DFT results

- CHf₂N₂Nb (space group I4mm): PET-OMat-S (machine-learned potential) mean atomic volume 11.7 Å3/atom
- NaCNS (space group Pnma): r2SCAN+D3(BJ) ΔEf -0.51 eV per atom; vs experimental value: formation enthalpy = -41.73 kcal/mol (thiocyanate, 298 K)
- Al₃CuRu₂ (space group P4/nmm): DFT-r2SCAN ΔEf -0.62 eV per atom
- CCa₂Fe₂NP₂ (space group Imma): DFT-r2SCAN ΔEf -0.67 eV per atom
- C₄O₃Ti₈ (space group C2/m), neutral vacant C site (site 3 of 3), 30-atom cell, μi = μi(pure element): DFT-PBEsol formation energy E_f 1.35 eV
- Mo3B2 (space group P4/mbm), Cu substituting for Mo (12-fold site), 1 in 18: WC average DOS within approximately ±0.4 eV of the Fermi level 0.492 states/eV per atom
- MgPtRhSc (space group P4̄2m): DFT-HSE06 mean atomic volume 16.0 Å3/atom
- c-Hf₃N₄, Ca-on-Hf substitution, sublattice concentration 1/12: DFT-r2SCAN unit-cell edge length a 6.730 Å, mean dopant-site bond length (CN = 8) 2.429 Å, volume change per atom 1.010 %
- cubic Ca₂Sn (space group Fm3̄m), As-on-Sn substitution, sublattice concentration 1/8: TASK (remark: doubtful: the moment doesn't fit the electron count, so bands are partly filled on this k-mesh) total spin magnetic moment of the cell 0.778 Bohr magnetons, largest local spin magnetic moment μ_spin 0.015 Bohr magnetons
- Ga₂GeO₅ (space group C2/c): DFT-r2SCAN mean atomic volume 11.0 Å3/atom
- Cl₆PuRb₂ (101̄0) (space group P3̄m1), 6.3 Å thin film: PBEsol+U magnetization M 0.44 μ_B/atom
- Au5Cu (space group P-62m), (10-10) surface, 4.2 Å film: WC (remark: doubtful: it includes the strain energy of another functional's geometry) surface energy 1.27 J/m2
- Nb₂Si₂Ta (space group P4/mbm): optB88-vdW (remark: doubtful: it includes the strain energy of another functional's geometry) ΔEf -0.52 eV per atom
- RuSiTi (space group Pnma): PET-OMat-S (machine-learned potential) ΔEf -0.81 eV per atom
- AuCuPtTi (1 0 0) (space group I4̄m2), 9.7 Å thin film: DFT-HSE06 (remark: doubtful: it includes the strain energy of another functional's geometry) surface energy 1.91 J/m2
- CoNi₇ (space group P6̄m2), neutral vacant Ni site (site 3 of 3), supercell size: 24 atoms: PBEsol+DMFT largest screened d-shell local moment in the paramagnetic phase 1.428 Bohr magnetons, maximum instantaneous local moment of a d shell 1.813 Bohr magnetons
- orthorhombic perovskite GaLaO₃, Sc-on-La substitution, sublattice concentration 1/8: MACE-MPA-0+D3(BJ) (machine-learned potential) substitution energy E_sub 1.24 eV
- AuBi₂Sb (space group R3̄m), neutral vacant Bi site, supercell size: 28 atoms: DFT-r2SCAN average outward displacement of the defect's nearest neighbors -0.863 Å, maximum host-atom displacement 1.118 Å
- BIrNSr (space group P4/nmm): MACE-MPA-0 (machine-learned potential) (remark: without LO-TO splitting) highest phonon wavenumber at q = 0 (without LO–TO splitting) 1068 cm⁻¹
- NiGeP3 (space group Cc): DFT-r2SCAN average DOS within approximately ±0.2 eV of the Fermi level 0.310 states/eV per atom
- GaNiPt₂ (space group P4/mmm), neutral vacant Pt site, supercell size: 32 atoms: r2SCAN+rVV10 average DOS within approximately ±0.4 eV of the Fermi level 0.776 states/eV per atom
- Ta5Mo2, (001) film, about 14 Å thick ({310} on the underlying cubic axes), with Nb for the outermost Ta: DFT-r2SCAN theoretical energy gap 0.00 eV
- Cd₅SSe₃Te (space group R3m): HSE12s electron effective mass m* 0.12 m₀
- CaO₈P₂Sn (space group C2/m): DFT-PBEsol directional harmonic mean hole mass ⟨1/mh*⟩⁻¹ 1.968 m₀, median optical transition energy 10.80 eV